r2SCAN meta-GGA run on YSc2Ga2N5 [R3m], on the lattice of YSc2In2N5 finished: hole mass (harmonic mean over directions) = 0.645 m_e
MACE-MPA-0 (machine-learned potential) run on NaCaCoH6 [F-43m] finished: lowest optical phonon at the zone centre (negative if imaginary) = 170.1 cm⁻¹